Ba3Pt2O7 (barium platinum oxide) (Cc) | r2SCAN | heat of formation -1.85 eV atom⁻¹